First-principles data

We ran r2SCAN+rVV10 on the (01-12) face of rhombohedral Co<sub>3</sub>Ga<sub>2</sub>Ge<sub>2</sub> in R-3m (NSP calculation) and found that its surface energy is 1.64 J/m². We ran r2SCAN+rVV10 on the (001) face of monoclinic CsAsSe<sub>3</sub> in P2<sub>1</sub> and found that its surface energy is 0.23 J/m².